DFT results

Formula, Symmetry, Theory, Result
WMoBC, "Cmcm, No. 63", r2SCAN meta-GGA, reflectance at a wavelength of 58.4 nm from time-dependent density functional theory 36.9 %; reflectance at a wavelength of 30.4 nm from time-dependent density functional theory 1.15 %; TD-DFT optical penetration depth δp at λ = 58.4 nm 5.3 nm; TD-DFT optical penetration depth δp at λ = 30.4 nm 11.4 nm
Li2Mo3Ir15, "C2/m, No. 12", r2SCAN meta-GGA, reflectance at a wavelength of 58.4 nm from time-dependent density functional theory 31.0 %; reflectance at a wavelength of 30.4 nm from time-dependent density functional theory 2.28 %; TD-DFT optical penetration depth δp at λ = 58.4 nm 3.9 nm; TD-DFT optical penetration depth δp at λ = 30.4 nm 10.6 nm
RbAlS2, "C2/c, No. 15", DFT-LDA, reflectance at a wavelength of 58.4 nm from time-dependent density functional theory 4.5 %; reflectance at a wavelength of 30.4 nm from time-dependent density functional theory 0.29 %; TD-DFT optical penetration depth δp at λ = 58.4 nm 15.0 nm; TD-DFT optical penetration depth δp at λ = 30.4 nm 103.0 nm; absorption length ratio L_abs(30.4 nm)/L_abs(58.4 nm) 6.9
W9Al2Si, P42/mmc, r2SCAN meta-GGA, reflectance at a wavelength of 58.4 nm from time-dependent density functional theory 35.4 %; reflectance at a wavelength of 30.4 nm from time-dependent density functional theory 0.33 %; TD-DFT optical penetration depth δp at λ = 58.4 nm 8.0 nm; TD-DFT optical penetration depth δp at λ = 30.4 nm 25.3 nm
Mo2BC, Cmcm, DFT-LDA, reflectance at a wavelength of 58.4 nm from time-dependent density functional theory 33.0 %; reflectance at a wavelength of 30.4 nm from time-dependent density functional theory 2.31 %; TD-DFT optical penetration depth δp at λ = 58.4 nm 5.6 nm; TD-DFT optical penetration depth δp at λ = 30.4 nm 8.7 nm
Ru2Ir7C, "P-6m2, No. 187", r2SCAN meta-GGA, reflectance at a wavelength of 58.4 nm from time-dependent density functional theory 31.9 %; reflectance at a wavelength of 30.4 nm from time-dependent density functional theory 2.46 %; TD-DFT optical penetration depth δp at λ = 58.4 nm 3.6 nm; TD-DFT optical penetration depth δp at λ = 30.4 nm 14.0 nm
W2ReB2C2, "P6_3mc, No. 186", DFT-LDA, reflectance at a wavelength of 58.4 nm from time-dependent density functional theory 41.4 %; reflectance at a wavelength of 30.4 nm from time-dependent density functional theory 0.57 %; TD-DFT optical penetration depth δp at λ = 58.4 nm 5.3 nm; TD-DFT optical penetration depth δp at λ = 30.4 nm 23.3 nm
LaRh2P2, "P4/nmm, No. 129", DFT-LDA, reflectance at a wavelength of 58.4 nm from time-dependent density functional theory 11.1 %; reflectance at a wavelength of 30.4 nm from time-dependent density functional theory 1.15 %; TD-DFT optical penetration depth δp at λ = 58.4 nm 8.2 nm; TD-DFT optical penetration depth δp at λ = 30.4 nm 23.2 nm
Mo11Rh, Immm, DFT-LDA, reflectance at a wavelength of 58.4 nm from time-dependent density functional theory 33.4 %; reflectance at a wavelength of 30.4 nm from time-dependent density functional theory 6.98 %; TD-DFT optical penetration depth δp at λ = 58.4 nm 5.8 nm; TD-DFT optical penetration depth δp at λ = 30.4 nm 4.6 nm
Li2SnCl6, P-31m, DFT-LDA, reflectance at a wavelength of 58.4 nm from time-dependent density functional theory 9.4 %; reflectance at a wavelength of 30.4 nm from time-dependent density functional theory 0.26 %; TD-DFT optical penetration depth δp at λ = 58.4 nm 11.7 nm; TD-DFT optical penetration depth δp at λ = 30.4 nm 152.0 nm; absorption length ratio L_abs(30.4 nm)/L_abs(58.4 nm) 13.0
OsIr3PtBe3, P4mm, r2SCAN meta-GGA, reflectance at a wavelength of 58.4 nm from time-dependent density functional theory 30.1 %; reflectance at a wavelength of 30.4 nm from time-dependent density functional theory 1.59 %; TD-DFT optical penetration depth δp at λ = 58.4 nm 5.0 nm; TD-DFT optical penetration depth δp at λ = 30.4 nm 16.5 nm
Mo2B7, "P-3m1, No. 164", r2SCAN meta-GGA, reflectance at a wavelength of 58.4 nm from time-dependent density functional theory 40.0 %; reflectance at a wavelength of 30.4 nm from time-dependent density functional theory 1.01 %; TD-DFT optical penetration depth δp at λ = 58.4 nm 7.0 nm; TD-DFT optical penetration depth δp at λ = 30.4 nm 15.4 nm
W2ReB12, Cmcm, r2SCAN meta-GGA, reflectance at a wavelength of 58.4 nm from time-dependent density functional theory 44.3 %; reflectance at a wavelength of 30.4 nm from time-dependent density functional theory 0.68 %; TD-DFT optical penetration depth δp at λ = 58.4 nm 5.9 nm; TD-DFT optical penetration depth δp at λ = 30.4 nm 34.1 nm
Re3Tc, "P6_3/mmc, No. 194", DFT-LDA, reflectance at a wavelength of 58.4 nm from time-dependent density functional theory 47.5 %; reflectance at a wavelength of 30.4 nm from time-dependent density functional theory 0.29 %; TD-DFT optical penetration depth δp at λ = 58.4 nm 3.8 nm; TD-DFT optical penetration depth δp at λ = 30.4 nm 22.8 nm
SrAl4S7, "P6_3, No. 173", r2SCAN meta-GGA, reflectance at a wavelength of 58.4 nm from time-dependent density functional theory 5.8 %; reflectance at a wavelength of 30.4 nm from time-dependent density functional theory 0.30 %; TD-DFT optical penetration depth δp at λ = 58.4 nm 19.5 nm; TD-DFT optical penetration depth δp at λ = 30.4 nm 135.5 nm; absorption length ratio L_abs(30.4 nm)/L_abs(58.4 nm) 6.9
Mo2B, "Cmcm, No. 63", DFT-LDA, reflectance at a wavelength of 58.4 nm from time-dependent density functional theory 39.9 %; reflectance at a wavelength of 30.4 nm from time-dependent density functional theory 3.62 %; TD-DFT optical penetration depth δp at λ = 58.4 nm 5.7 nm; TD-DFT optical penetration depth δp at λ = 30.4 nm 6.4 nm